First-principles data

## CrFeRu2 (#123)
r2SCAN + SOC results
m_orb(Fe) for M ∥ c: 0.056 μB
m_orb(Ru) for M ∥ c: 0.029 μB
Fe orbital magnetic moment (spin quantization axis along a): 0.065 μB
Ru orbital magnetic moment (spin quantization axis along a): 0.019 μB

## Ba2TiSnO6 (#225), substitutional Fe impurity at the Sn site
r2SCAN with HSE06 band edges results
remark: further charges may be stable
unpaired electron number in the q = 0 state: 4

## Rh4IrPd (P4/mmm)
r²SCAN results
principal component of the electric field gradient at the iridium site: 0.90 ×10²¹ V/m²
ηQ(Ir): 0.00
Ir NQCC (absolute value): 17.8 MHz
highest ν_NQR(Ir): 8.88 MHz

## GaAs/In0.3125Al0.6875As0.3125P0.6875 heterostructure, strained to GaAs (001)
HSE06 + SOC results
conduction band offset Ec(In0.3125Al0.6875As0.3125P0.6875) − Ec(GaAs): 0.124 eV

## NbFe2B4 (Immm)
r2SCAN + SOC results
MAE density: 0.55 MJ/m³
magnetic anisotropy energy (MAE): 0.10 meV per magnetic atom

## FeCo2Pt (I-4m2)
r²SCAN results
principal component of the electric field gradient at the platinum site: 1.06 ×10²¹ V/m²
ηQ(Pt): 0.00

## Ba2Sr3CaTe6 (#12)
r2SCAN+rVV10 and r2SCAN results
hole polaron effective mass: 0.91 mₑ

## V3Mo3Al2 (R32)
r2SCAN + SOC results
MAE density: -0.025 MJ/m³
magnetic anisotropy energy (MAE): -0.0060 meV per magnetic atom

## BaRuV2O8 (#12)
HSE06 results
computed energy gap: 1.52 eV

## europium thioaluminate (#66)
r2SCAN + SOC results
MAE density: 0.39 MJ/m³
magnetic anisotropy energy (MAE): 0.40 meV per magnetic atom

## LiUPuSe4 (#74)
r2SCAN+rVV10 results
principal component of the electric field gradient at the lithium site: 0.01 ×10²¹ V/m²

## cubic C(110)/BP(110) interface
r2SCAN+rVV10 results
work of separation: 3.14 J m⁻²
interface dipole: 0.00 eV